{"formula": "bilayer of GaSe-type In2SeTe (Se-In-In-Te from the bottom) midway between AbbA BccB and AbbA CaaC stacking", "case": "stacking written from the bottom layer up, anion sites capitalized", "xc": "optB86b-vdW", "remark": "not checked against measurements; sensitive to the choice of valence shells", "energy relative to AbbA BccB stacking [meV per unit cell]": 25.74, "interlayer spacing between the facing atomic planes [Å]": 3.263}
{"formula": "amorphous indium-zinc oxide (1:3 In:Zn)", "case": "random O atom, in the absence of defects", "xc": "LAK with a full core hole on r2SCAN geometries", "remark": "such values missed their lab check; a learned potential made the glass", "centroid of the O K-edge absorption (over 528 to 548 eV, with 1 eV broadening, calibrated to ZnO's measured peak, mean over the 13 sites where it's bonded to 2 In and 2 Zn) [eV]": 538.33, "centroid of the O K-edge absorption (over 528 to 548 eV, with 1 eV broadening, calibrated to ZnO's measured peak, mean over the 4 sites where it's bonded to 3 In and 1 Zn) [eV]": 538.32, "centroid of the O K-edge absorption (over 528 to 548 eV, with 1 eV broadening, calibrated to ZnO's measured peak, mean over the 22 sites where it's bonded to 1 In and 3 Zn) [eV]": 538.50, "centroid of the O K-edge absorption (over 528 to 548 eV, with 1 eV broadening, calibrated to ZnO's measured peak, mean over the 9 sites where it's bonded to 4 Zn) [eV]": 538.61}